Simulation summary

Pd [#225], 1/6[11-2](111) slip, εxx = εyy = −2%, with x and y in the plane; PBEsol on r2SCAN geometries (remark: not checked against measurements); unstable stacking fault energy γ_usf with relaxation only normal to the slip plane 218 mJ/m²; GSFE at full slip (normal relaxation only) 144 mJ/m²
BeSe [#216], 1/6[11-2](111) slip, glide set; HSE06 on r2SCAN geometries (remark: not checked against measurements); unstable stacking fault energy γ_usf with relaxation only normal to the slip plane 1018 mJ/m²; GSFE at full slip (normal relaxation only) 36.8 mJ/m²
PtSi [#62], slip on (101) with slip vector [010], slip between adjacent atomic layers 1.53 Å apart, cell setting with b < a < c; RPBE on r2SCAN geometries (remark: not checked against measurements); unstable stacking fault energy γ_usf with relaxation only normal to the slip plane 636 mJ/m²
Si [#227], 1/6[11-2](111) slip, glide-set plane, compressed 3% along the slip-plane normal, with the work term of that constant normal stress included in the energy; r²SCAN (remark: not checked against measurements); unstable stacking fault energy γ_usf with relaxation only normal to the slip plane 2063 mJ/m²; fractional slip displacement at the energy maximum, relaxed only along the plane normal 0.5; theoretical shear strength from the maximum slope of the γ-surface slip path, with relaxation only perpendicular to the slip plane 30.80 GPa; GSFE at full slip (normal relaxation only) 86.5 mJ/m²
TaC [#225], 1/2[1-10](111) slip; RPBE on r2SCAN geometries (remark: not checked against measurements); unstable stacking fault energy γ_usf with in-plane relaxation also allowed 1514 mJ/m²
GaN [#216], 1/2[1-10](111) slip, shuffle-type slip plane; HSE06 on r2SCAN geometries (remark: not checked against measurements); unstable stacking fault energy γ_usf with relaxation only normal to the slip plane 2586 mJ/m²
GaAs [#216], 1/6[11-2](111) slip, glide set, 3% tensile strain normal to the slip plane, including the work done against the constant normal stress; PBEsol on r2SCAN geometries (remark: not checked against measurements); unstable stacking fault energy γ_usf with relaxation only normal to the slip plane 1164 mJ/m²; GSFE at full slip (normal relaxation only) 37.6 mJ/m²
PtGe [#62], slip on (101) with slip vector [010], slip between adjacent atomic layers 1.60 Å apart, cell setting with b < a < c; LDA on r2SCAN geometries (remark: not checked against measurements); unstable stacking fault energy γ_usf with relaxation only normal to the slip plane 797 mJ/m²
InP [#216], 1/6[11-2](111) slip, glide set, ε∥ = −2% (biaxial, in the slip plane, tension positive); LDA on r2SCAN geometries (remark: not checked against measurements); unstable stacking fault energy γ_usf with relaxation only normal to the slip plane 1239 mJ/m²; GSFE at full slip (normal relaxation only) 19.7 mJ/m²
Hf [P63/mmc], slip by 1/3[-1-123] on (11-22); LDA on r2SCAN geometries (remark: not checked against measurements); unstable stacking fault energy γ_usf with in-plane relaxation also allowed 912 mJ/m²
ZnTe [#216], 1/2[1-10](111) slip, on the shuffle plane, 3% out-of-plane stretch, constant-stress work term included; PBEsol on r2SCAN geometries (remark: not checked against measurements); unstable stacking fault energy γ_usf with in-plane relaxation also allowed 656 mJ/m²
Zn [#194], 1/3[-1-123](11-22) slip; PBEsol on r2SCAN geometries (remark: not checked against measurements); unstable stacking fault energy γ_usf with in-plane relaxation also allowed 511 mJ/m²
CuAu [P4/mmm], slip by 1/6[11-2] on (111); r²SCAN (remark: not checked against measurements; the energy rises all the way to the end); unstable stacking fault energy γ_usf with relaxation only normal to the slip plane 215 mJ/m²; fractional slip displacement at the energy maximum, relaxed only along the plane normal 1
InAs [#216], 1/6[11-2](111) slip, glide-set plane, 2% in-plane biaxial tension; PBEsol on r2SCAN geometries (remark: not checked against measurements); unstable stacking fault energy γ_usf with relaxation only normal to the slip plane 957 mJ/m²; GSFE at full slip (normal relaxation only) 41.3 mJ/m²
CdTe [#216], 1/6[11-2](111) slip, glide-set plane, p-type with a carrier density of 2×10²⁰ cm^-3; r²SCAN (remark: not checked against measurements); unstable stacking fault energy γ_usf with relaxation only normal to the slip plane 470 mJ/m²; fractional slip displacement at the energy maximum, relaxed only along the plane normal 0.5; theoretical shear strength from the maximum slope of the γ-surface slip path, with relaxation only perpendicular to the slip plane 5.93 GPa; GSFE at full slip (normal relaxation only) 8.9 mJ/m²
SiC [#186], 1/3[-1-123](11-22) slip, slip between atomic layers separated by 0.99 Å; HSE06 on r2SCAN geometries (remark: not checked against measurements); unstable stacking fault energy γ_usf with in-plane relaxation also allowed 5217 mJ/m²
CoSi2 [#225], 1/2[1-10](111) slip, slip between atomic layers 1.57 Å apart, 2% in-plane biaxial tension; r²SCAN (remark: not checked against measurements); unstable stacking fault energy γ_usf with relaxation only normal to the slip plane 1665 mJ/m²; fractional slip displacement at the energy maximum, relaxed only along the plane normal 0.5; theoretical shear strength from the maximum slope of the γ-surface slip path, with relaxation only perpendicular to the slip plane 17.25 GPa
AlSb [#216], 1/2[1-10](111) slip, shuffle set, p = 10×10²⁰ cm⁻³; LDA on r2SCAN geometries (remark: not checked against measurements); unstable stacking fault energy γ_usf with relaxation only normal to the slip plane 780 mJ/m²
NbC [#225], 1/2[1-10](111) slip; LDA on r2SCAN geometries (remark: not checked against measurements); unstable stacking fault energy γ_usf with relaxation only normal to the slip plane 2811 mJ/m²
AlAs [#216], 1/6[11-2](111) slip, glide set, 3% tensile strain normal to the slip plane, including the work done against the constant normal stress; HSE06 on r2SCAN geometries (remark: not checked against measurements); unstable stacking fault energy γ_usf with relaxation only normal to the slip plane 1258 mJ/m²; GSFE at full slip (normal relaxation only) 15.2 mJ/m²
CdSe [#216], 1/6[11-2](111) slip, glide-set plane neighbouring an intrinsic fault, as for twin growth; HSE06 on r2SCAN geometries (remark: not checked against measurements); unstable stacking-fault energy with the perfect crystal as zero, atoms relaxed only normal to the slip plane 559 mJ/m²; total fault energy after complete slip with respect to the perfect lattice (normal relaxation only) 1.6 mJ/m²
ZnS [#216], 1/6[11-2](111) slip, glide-set plane, compressed 3% along the slip-plane normal, with the work term of that constant normal stress included in the energy; PBEsol on r2SCAN geometries (remark: not checked against measurements); unstable stacking fault energy γ_usf with relaxation only normal to the slip plane 932 mJ/m²; GSFE at full slip (normal relaxation only) 22.0 mJ/m²
Ti [#194], 1/3[-12-10](10-10) slip, normal strain of +3% across the plane (positive = tensile), σ⊥ held at the resulting value and its work included; PBEsol on r2SCAN geometries (remark: not checked against measurements; the true top may lie between two points); unstable stacking fault energy γ_usf with relaxation only normal to the slip plane 189 mJ/m²
GaSb [#216], 1/2[1-10](111) slip, glide set; LDA on r2SCAN geometries (remark: not checked against measurements); unstable stacking fault energy γ_usf with in-plane relaxation also allowed 1111 mJ/m²
WSi2 [#139], slip on (011) with slip vector [100], slip between atomic layers 0.97 Å apart, 2% in-plane biaxial tension; r²SCAN (remark: not checked against measurements); unstable stacking fault energy γ_usf with relaxation only normal to the slip plane 1939 mJ/m²; fractional slip displacement at the energy maximum, relaxed only along the plane normal 0.5; theoretical shear strength from the maximum slope of the γ-surface slip path, with relaxation only perpendicular to the slip plane 20.11 GPa
BeO [#186], 1/3[1-100](0001) slip, glide-set plane, 2% in-plane biaxial tension; PBEsol on r2SCAN geometries (remark: not checked against measurements); unstable stacking fault energy γ_usf with relaxation only normal to the slip plane 1478 mJ/m²; GSFE at full slip (normal relaxation only) 95.0 mJ/m²
GaP [#216], 1/6[11-2](111) slip, glide-set plane, p-type with a carrier density of 10×10²⁰ cm^-3; PBEsol on r2SCAN geometries (remark: not checked against measurements); unstable stacking fault energy γ_usf with relaxation only normal to the slip plane 1159 mJ/m²; GSFE at full slip (normal relaxation only) 35.8 mJ/m²
Cd [#194], 1/3[-12-10](10-11) slip; RPBE on r2SCAN geometries (remark: not checked against measurements); unstable stacking fault energy γ_usf with in-plane relaxation also allowed 152 mJ/m²
MoP [#187], 1/3[2-1-10](01-10) slip; PBEsol on r2SCAN geometries (remark: not checked against measurements); unstable stacking fault energy γ_usf with relaxation only normal to the slip plane 1801 mJ/m²
ZnO [#186], 1/3[1-100](0001) slip, glide set; r²SCAN (remark: not checked against measurements); unstable stacking fault energy γ_usf with relaxation only normal to the slip plane 1014 mJ/m²; fractional slip displacement at the energy maximum, relaxed only along the plane normal 0.5; theoretical shear strength from the maximum slope of the γ-surface slip path, with relaxation only perpendicular to the slip plane 17.72 GPa; GSFE at full slip (normal relaxation only) 68.9 mJ/m²
BP [#216], 1/6[11-2](111) slip, glide set; LDA on r2SCAN geometries (remark: not checked against measurements); unstable stacking fault energy γ_usf with relaxation only normal to the slip plane 2838 mJ/m²; GSFE at full slip (normal relaxation only) 43.0 mJ/m²
BN [#186], 1/3[2-1-10](0001) slip, shuffle-type slip plane; r²SCAN (remark: not checked against measurements); unstable stacking fault energy γ_usf with relaxation only normal to the slip plane 7544 mJ/m²; fractional slip displacement at the energy maximum, relaxed only along the plane normal 0.5; theoretical shear strength from the maximum slope of the γ-surface slip path, with relaxation only perpendicular to the slip plane 95.45 GPa